Simulation summary

YCoC [P42/mmc]
functional: r2SCAN
energy of the lowest non-altermagnetic order relative to the lowest altermagnetic order: -144.9 meV per magnetic atom

V₄SiTe₄S₄ [F4̄3m]
functional: r2SCAN
energy of the lowest non-altermagnetic order relative to the lowest altermagnetic order: -0.9 meV per magnetic atom

SrLaMnSbO₆ [Pc]
functional: r2SCAN
energy of the lowest non-altermagnetic order relative to the lowest altermagnetic order: -0.3 meV per magnetic atom

tricobalt tellurate [C2/c]
functional: r2SCAN+U
energy of the lowest non-altermagnetic order relative to the lowest altermagnetic order: -2.1 meV per magnetic atom

CeCo₉Ge₄ [I4/mcm]
functional: r2SCAN
energy of the lowest non-altermagnetic order relative to the lowest altermagnetic order: -48.3 meV per magnetic atom

nickel(II) orthosilicate [Fd3̄m]
functional: r2SCAN
energy of the lowest non-altermagnetic order relative to the lowest altermagnetic order: -16.5 meV per magnetic atom

CrGeO₄ [I4₁md]
functional: r2SCAN+U
energy of the lowest non-altermagnetic order relative to the lowest altermagnetic order: -97.7 meV per magnetic atom

TiV₃O₉ [Cc]
functional: r2SCAN+U
energy of the lowest non-altermagnetic order relative to the lowest altermagnetic order: -3.0 meV per magnetic atom

Ba3VO6 [Cmc21]
functional: r2SCAN+U
energy of the lowest non-altermagnetic order relative to the lowest altermagnetic order: -3.1 meV per magnetic atom

Gd₃Ni₆Ga₂ [Im3̄m]
functional: r2SCAN
energy of the lowest non-altermagnetic order relative to the lowest altermagnetic order: -31.0 meV per magnetic atom

zinc chromite [Fd3̄m]
functional: r2SCAN
energy of the lowest non-altermagnetic order relative to the lowest altermagnetic order: -2.8 meV per magnetic atom

Ta2Mn3Si [P63/mmc]
functional: r2SCAN
energy of the lowest non-altermagnetic order relative to the lowest altermagnetic order: -37.8 meV per magnetic atom